formula & space group & functional & remark & result \\
\hline
KFeF$_4$ & Pnma & r2SCAN+U & - & spin polarisation of a current along its best direction 0.00 %; largest altermagnetic splitting 0.00 eV; mean altermagnetic splitting 0.000 eV; lead of the best altermagnetic order over the best other 0.0 meV per magnetic atom \\
hexagonal FeSe & P6$_3$/mmc & DFT-r2SCAN & - & spin polarisation of a current along its best direction 0.00 %; largest altermagnetic splitting 0.00 eV; mean altermagnetic splitting 0.000 eV; lead of the best altermagnetic order over the best other -140.2 meV per magnetic atom \\
grattarolaite (Fe$_3$O$_3$(PO$_4$)) & - & r2SCAN+U & - & spin polarisation of a current along its best direction 0.00 %; largest altermagnetic splitting 0.00 eV; mean altermagnetic splitting 0.000 eV \\
MoBr$_3$ & R$\bar{3}$c & r2SCAN+U+rVV10 & not an altermagnet & spin polarisation of a current along its best direction 0.00 %; largest altermagnetic splitting 0.00 eV; mean altermagnetic splitting 0.000 eV \\
FeVSiO5 & C2/c & r2SCAN+U & not an altermagnet, but too close in energy to one to be ranked & spin polarisation of a current along its best direction 0.00 %; largest altermagnetic splitting 0.00 eV; mean altermagnetic splitting 0.000 eV \\
Bi2MnFeO6 & P1 & DFT-r2SCAN & not an altermagnet & spin polarisation of a current along its best direction 0.00 %; largest altermagnetic splitting 0.00 eV; mean altermagnetic splitting 0.000 eV \\
Mn2GeO5 & C2/c & r2SCAN+U & not an altermagnet & spin polarisation of a current along its best direction 0.00 %; largest altermagnetic splitting 0.00 eV; mean altermagnetic splitting 0.000 eV \\
Ba2Mn2O5 & Ama2 & DFT-r2SCAN & not an altermagnet & spin polarisation of a current along its best direction 0.00 %; largest altermagnetic splitting 0.00 eV; mean altermagnetic splitting 0.000 eV \\
MnFe2IrB2 & I41md & DFT-r2SCAN & - & spin polarisation of a current along its best direction 40 %; largest altermagnetic splitting 0.67 eV; mean altermagnetic splitting 0.127 eV; lead of the best altermagnetic order over the best other 9.6 meV per magnetic atom \\
CuBeO$_2$ & Pna2$_1$ & r2SCAN+U & not an altermagnet & spin polarisation of a current along its best direction 0.00 %; largest altermagnetic splitting 0.00 eV; mean altermagnetic splitting 0.000 eV \\
Cu$_2$Ge$_3$O$_8$ & C2/m & r2SCAN+U & not an altermagnet & spin polarisation of a current along its best direction 0.00 %; largest altermagnetic splitting 0.00 eV; mean altermagnetic splitting 0.000 eV \\
MnFe$_3$PtB$_4$ & P4$_2$mc & DFT-r2SCAN & - & spin polarisation of a current along its best direction 12 %; largest altermagnetic splitting 0.54 eV; mean altermagnetic splitting 0.161 eV; lead of the best altermagnetic order over the best other 7.2 meV per magnetic atom \\
V$_4$WO$_9$ & P$\bar{1}$ & r2SCAN+U & not an altermagnet & spin polarisation of a current along its best direction 0.00 %; largest altermagnetic splitting 0.00 eV; mean altermagnetic splitting 0.000 eV \\
LiVO$_2$ & I4$_1$/amd & r2SCAN+U & - & spin polarisation of a current along its best direction 0.00 %; largest altermagnetic splitting 0.00 eV; mean altermagnetic splitting 0.000 eV; lead of the best altermagnetic order over the best other -3.8 meV per magnetic atom \\
ZnMo$_4$O$_8$ & C2 & r2SCAN+U & not an altermagnet & spin polarisation of a current along its best direction 0.00 %; largest altermagnetic splitting 0.00 eV; mean altermagnetic splitting 0.000 eV \\
V$_3$O$_4$ & Fdd2 & DFT-r2SCAN & - & spin polarisation of a current along its best direction 14 %; largest altermagnetic splitting 0.18 eV; mean altermagnetic splitting 0.023 eV \\